We ran TASK on a (1 0 0)-oriented surface of Al3As3In2P2 in Imm2, no. 44 (6.1-Å-thick slab) and found that its conduction band minimum below the vacuum level is 4.4 eV.

When ZnCd3Hg6S2Te8 in Cm is calculated with Stillinger-Weber (force field), the mean atomic volume is 31 Å3/atom.

When Nb6Mo in C2/m is calculated with optB88-vdW, the electronic DOS in a window of about ±0.2 eV centered on the Fermi energy is 1.257 states/eV per atom.

We ran r2SCAN meta-GGA on Ga substituting for Nb in C15 NbCr2 in Fd-3m (1 in 8) and found that its unit-cell parameter a is 6.883 Å, its average nearest-neighbor distance at the 16-coordinate dopant site is 2.855 Å and its volume change per atom is -1.313 %.

We ran HSE06+D3(BJ) on MoS3SeW in P-6m2, no. 187 and found that its calculated largest energy gap near the Fermi level is 0.904 eV and its calculated energy gap between occupied and unoccupied states is 0.904 eV.

We ran SG4 on In2Pd3S2 in R-3m, no. 166 and found that its electronic DOS in a window of about ±0.4 eV centered on the Fermi energy is 0.422 states/eV per atom.

When neutral V_Ni in NbNi4Rh in F-43m, no. 216 (24-atom cell, chemical potentials of the pure elements) is calculated with r2SCAN meta-GGA, the E_f is 1.5 eV.

We ran BEEF-vdW on neutral H_i in Co2CrGa in P4/mmm, no. 123 (32 atoms/cell) and found that its electronic DOS in a window of about ±0.4 eV centered on the Fermi energy is 0.861 states/eV per atom.

When a two-dimensional structure of CF3Sc3 in R-3, no. 148 (2-layer-thick film) is calculated with rVV10, the cleaving energy is 0.5 J m-2.

When a (1 0 0)-oriented surface of AsIn6P5 in C2, no. 5 (12.5-Å-thick slab) is calculated with HSE06 hybrid DFT, the calculated lowest direct band-gap energy E_dir is 1.629 eV.

We ran HSE06 hybrid DFT on a (0 1 0)-oriented surface of CdHgS2 in Pmc2_1, no. 26 (7.2-Å-thick slab) and found that its valence band maximum below the vacuum level is 6.4 eV.

We ran r2SCAN meta-GGA on AgAuCaPd in I-4m2, no. 119 and found that its formation enthalpy is -0.5 eV atom⁻¹.

When neutral Y_La (next to 8 La and 4 Y) in La2MgY in P4mm, no. 99 (32 atoms/cell) is calculated with HSE06 hybrid DFT, the electronic DOS in a window of about ±0.4 eV centered on the Fermi energy is 1.072 states/eV per atom.

We ran HSEsol on a (1 0 0)-oriented surface of SSeTeZn3 in Imm2, no. 44 (8.1-Å-thick slab) and found that its conduction band minimum below the vacuum level is 3.5 eV.

When neutral As_i in As3GaIn4Sb2 in Cm, no. 8 (30-atom cell, chemical potentials of the pure elements) is calculated with HSE06 hybrid DFT (remark: doubtful: it includes the strain energy of another functional's geometry), the E_f is 2.7 eV.

We ran r2SCAN meta-GGA on Lu_Ba in orthorhombic perovskite BaO3Ti (doped with 25% lutetium) (remark: doubtful: the moment doesn't fit the electron count, so bands are partly filled on this k-mesh) and found that its total spin moment per cell is 0.619 μ_B and its maximum site-projected spin moment is 0.141 μ_B.